At the SevenNet-0 (machine-learned potential) level, CoNiAlSi2 (P2/c) shows a mean atomic volume of 13 A^3/atom.

At the PBEsol level, LuVAsO (Pmma, orthorhombic) shows a net magnetic moment μ of 0.0 Bohr magnetons per atom.

According to PBEsol, BaSrPb (P4/nmm, tetragonal) (remark: without LO-TO splitting) has a top zone-centre optical mode of 131 cm-1.

At the r²SCAN level, SrHOF (P63mc) (+4.5% shear strain between [1-100] and [11-20]) (remark: doubtful: two programs disagree under PBEsol) shows a harmonic average of the effective mass of holes over crystal directions of 5.116 m0.

At the r²SCAN level, CaPd4In2Sn (R-3m, rhombohedral) (remark: without LO-TO splitting) shows a top zone-centre optical mode of 218 cm-1.

At the DSH level, NaBa2O6At (Fm-3m) (-2.4% uniaxial strain along [001]) shows a calculated minimum vertical band gap of 4.484 eV.

At the HSE06 level, MnCoPd2Ni8 (P-1, triclinic) (+0.8% (001) biaxial strain) shows a calculated bandgap of 0.0 eV.

According to HSE06, UNiGa5 (P4/mmm) (remark: not the ground state; doubtful) has a maximum local spin moment of 1.859 μ_B.

At the vdW-DF2 level, tantalum diselenide (R-3m, rhombohedral) (uniaxially strained by +1.6% along [1-100]) shows a calculated bandgap of 0.0 eV. In experiments on unstrained TaSe2 (2H, P63/mmc), the band gap is 0 eV (a metal, no gap).

According to PET-OMat-S (machine-learned potential), In3ScO6 (R-3, rhombohedral) (sheared by +1.8% between the [11-20] and [0001] axes) has an E_strained − E_unstrained of 0.837 meV atom⁻¹ and a shear component of the stress tensor of 1.101 GPa.

At the HSE06 level, gadolinium ditelluride (P4/nmm, tetragonal) (uniaxial [001] strain of +2%, laterally clamped) shows a net magnetic moment μ of 2.3 Bohr magnetons per atom.

At the rVV10 level, PbSnS2 (Amm2, orthorhombic) shows a calculated bandgap of 0.7 eV. Experiment gives PbSnS2 (Pnma) an optical gap of 1.05 eV.

According to PBEsol, AuBi (P2_1/m, monoclinic) has a volumetric mass density of 14.28 g cm⁻³, a mean nearest-neighbour (NN) spacing of 2.887 Å, a unit-cell edge length a of 4.124 Å, a length of lattice vector b of 4.209 Å, a c lattice constant of 5.790 Å and an angle β between the conventional lattice vectors a and c of 110.0 °.

According to SCAN, Zr3Pt2NiSi3 (Imm2, orthorhombic) (remark: doubtful: it includes the strain energy of another functional's geometry) has an E_f of -1.1 eV atom⁻¹.

At the r²SCAN level, W2RuCo3 (R-3m, rhombohedral) (with the lattice vectors of Nb2RuCo3) shows a calculated bandgap of 0.0 eV.

At the r2SCAN+rVV10 level, Cu3Si (Fm-3m) (on the lattice of Fe3Si) shows a calculated bandgap of 0.0 eV.